{"formula": "Ba5Si2N6", "sg": "C2/c", "xc": "r2SCAN", "mean atoms-in-molecules (AIM) charge on Ba [e]": 1.37, "mean atoms-in-molecules (AIM) charge on Si [e]": 3.05, "mean atoms-in-molecules (AIM) charge on N [e]": -2.16}
{"formula": "Sr3Cu2Ge3", "sg": "Cmcm", "xc": "r2SCAN", "mean atoms-in-molecules (AIM) charge on Sr [e]": 1.37, "mean atoms-in-molecules (AIM) charge on Cu [e]": -0.45, "mean atoms-in-molecules (AIM) charge on Ge [e]": -1.07}
{"formula": "Bi3InMo2O12", "sg": "C2/c", "xc": "r2SCAN", "mean atoms-in-molecules (AIM) charge on Bi [e]": 2.06, "mean atoms-in-molecules (AIM) charge on In [e]": 1.98, "mean atoms-in-molecules (AIM) charge on Mo [e]": 2.73, "mean atoms-in-molecules (AIM) charge on O [e]": -1.13}
{"formula": "BaRhPd2Ga4", "sg": "R-3m", "xc": "r2SCAN", "mean atoms-in-molecules (AIM) charge on Ba [e]": 1.20, "mean atoms-in-molecules (AIM) charge on Rh [e]": -0.66, "mean atoms-in-molecules (AIM) charge on Pd [e]": -0.77, "mean atoms-in-molecules (AIM) charge on Ga [e]": 0.25}
{"formula": "TaNi2Se6", "sg": "C2/m", "xc": "r2SCAN+rVV10", "mean atoms-in-molecules (AIM) charge on Ni [e]": 0.52, "mean atoms-in-molecules (AIM) charge on Ta [e]": 1.86, "mean atoms-in-molecules (AIM) charge on Se [e]": -0.48}
{"formula": "Fe4Al3Si", "sg": "P4/mmm", "xc": "r2SCAN", "mean atoms-in-molecules (AIM) charge on Fe [e]": -1.22, "mean atoms-in-molecules (AIM) charge on Al [e]": 1.48, "mean atoms-in-molecules (AIM) charge on Si [e]": 0.43}
{"formula": "Ag2ZnO2", "sg": "P43212", "xc": "r2SCAN", "mean atoms-in-molecules (AIM) charge on Ag [e]": 0.49, "mean atoms-in-molecules (AIM) charge on Zn [e]": 1.30, "mean atoms-in-molecules (AIM) charge on O [e]": -1.14}
{"formula": "NiGa2Al6", "sg": "Immm", "xc": "r2SCAN", "mean atoms-in-molecules (AIM) charge on Ni [e]": -3.95, "mean atoms-in-molecules (AIM) charge on Ga [e]": -2.47, "mean atoms-in-molecules (AIM) charge on Al [e]": 1.48}
{"formula": "K3Bi3PuS8", "sg": "R-3m", "xc": "r2SCAN+rVV10", "mean atoms-in-molecules (AIM) charge on K [e]": 0.82, "mean atoms-in-molecules (AIM) charge on Bi [e]": 1.39, "mean atoms-in-molecules (AIM) charge on Pu [e]": 1.94, "mean atoms-in-molecules (AIM) charge on S [e]": -1.07}
{"formula": "Na2CaZnAs2", "sg": "Pmc2_1", "xc": "r2SCAN", "mean atoms-in-molecules (AIM) charge on Na [e]": 0.80, "mean atoms-in-molecules (AIM) charge on Ca [e]": 1.41, "mean atoms-in-molecules (AIM) charge on Zn [e]": 0.34, "mean atoms-in-molecules (AIM) charge on As [e]": -1.68}
{"formula": "KBaAu2H6", "sg": "C2/c", "xc": "r2SCAN", "mean atoms-in-molecules (AIM) charge on K [e]": 0.80, "mean atoms-in-molecules (AIM) charge on Ba [e]": 1.44, "mean atoms-in-molecules (AIM) charge on Au [e]": -0.40, "mean atoms-in-molecules (AIM) charge on H [e]": -0.24}
{"formula": "YFePd6", "sg": "P4/mmm", "xc": "r2SCAN", "mean atoms-in-molecules (AIM) charge on Y [e]": 1.73, "mean atoms-in-molecules (AIM) charge on Fe [e]": 0.85, "mean atoms-in-molecules (AIM) charge on Pd [e]": -0.43}
{"formula": "CaSbF5", "sg": "Cc", "xc": "r2SCAN", "mean atoms-in-molecules (AIM) charge on Ca [e]": 1.71, "mean atoms-in-molecules (AIM) charge on Sb [e]": 2.25, "mean atoms-in-molecules (AIM) charge on F [e]": -0.79}
{"formula": "quasi-skutterudite Ca3Co4Sn13", "xc": "r2SCAN", "mean atoms-in-molecules (AIM) charge on Ca [e]": 1.36, "mean atoms-in-molecules (AIM) charge on Co [e]": -0.58, "mean atoms-in-molecules (AIM) charge on Sn [e]": -0.14}
{"formula": "ZrIr6Zn5", "sg": "Cmmm", "xc": "r2SCAN", "mean atoms-in-molecules (AIM) charge on Zr [e]": 1.82, "mean atoms-in-molecules (AIM) charge on Ir [e]": -0.78, "mean atoms-in-molecules (AIM) charge on Zn [e]": 0.58}
{"formula": "NaFeSe2", "sg": "C2/c", "xc": "r2SCAN", "mean atoms-in-molecules (AIM) charge on Na [e]": 0.87, "mean atoms-in-molecules (AIM) charge on Fe [e]": 0.98, "mean atoms-in-molecules (AIM) charge on Se [e]": -0.93}
{"formula": "CsCrF4", "sg": "P-62m", "xc": "r2SCAN+U", "mean atoms-in-molecules (AIM) charge on Cs [e]": 0.94, "mean atoms-in-molecules (AIM) charge on Cr [e]": 2.07, "mean atoms-in-molecules (AIM) charge on F [e]": -0.75}
{"formula": "Mg2CuGa6", "sg": "C2/m", "xc": "r2SCAN", "mean atoms-in-molecules (AIM) charge on Mg [e]": 1.57, "mean atoms-in-molecules (AIM) charge on Cu [e]": -0.56, "mean atoms-in-molecules (AIM) charge on Ga [e]": -0.43}
{"formula": "Sr6Ag16N", "sg": "Im-3m", "xc": "r2SCAN", "mean atoms-in-molecules (AIM) charge on Sr [e]": 1.38, "mean atoms-in-molecules (AIM) charge on Ag [e]": -0.39, "mean atoms-in-molecules (AIM) charge on N [e]": -2.03}
{"formula": "La6Co3Zn", "sg": "P21/m", "xc": "r2SCAN", "mean atoms-in-molecules (AIM) charge on La [e]": 0.86, "mean atoms-in-molecules (AIM) charge on Co [e]": -1.33, "mean atoms-in-molecules (AIM) charge on Zn [e]": -1.18}
{"formula": "KLiHfO3", "sg": "Cmcm", "xc": "r2SCAN", "mean atoms-in-molecules (AIM) charge on K [e]": 0.85, "mean atoms-in-molecules (AIM) charge on Li [e]": 0.86, "mean atoms-in-molecules (AIM) charge on Hf [e]": 2.64, "mean atoms-in-molecules (AIM) charge on O [e]": -1.45}
{"formula": "C13H9BrN4", "sg": "Cc", "xc": "r2SCAN+rVV10", "mean atoms-in-molecules (AIM) charge on C [e]": 0.09, "mean atoms-in-molecules (AIM) charge on H [e]": 0.08, "mean atoms-in-molecules (AIM) charge on N [e]": -0.45, "mean atoms-in-molecules (AIM) charge on Br [e]": -0.09}
{"formula": "La5As4N", "sg": "I4", "xc": "r2SCAN+rVV10", "mean atoms-in-molecules (AIM) charge on La [e]": 1.68, "mean atoms-in-molecules (AIM) charge on As [e]": -1.66, "mean atoms-in-molecules (AIM) charge on N [e]": -1.78}
{"formula": "PdSnAs", "sg": "P2_1/c", "xc": "r2SCAN", "mean atoms-in-molecules (AIM) charge on Pd [e]": -0.44, "mean atoms-in-molecules (AIM) charge on Sn [e]": 0.68, "mean atoms-in-molecules (AIM) charge on As [e]": -0.24}